Within r²SCAN, LiIn5Se8 (P-42m, #111) is found to have an ε∞ (r2SCAN) of 6.57.
Within r²SCAN, TaNi2Te2 (Pnma, #62) is found to have a shear modulus of elasticity of 19 GPa and a Young's modulus E of 48 GPa.